Crystal  Space group  Theory  Remark  Hole mass (harmonic mean over directions) [m_e]
BaSrCdB2O6  Cm  DFT-PBEsol  doubtful  1.363